DFT results

## KPdF₃ in Pnma
r2SCAN meta-GGA results
maximum atomic magnetic moment μ_max: 1.45 μ_B
magnetisation μ0M: 0.30 T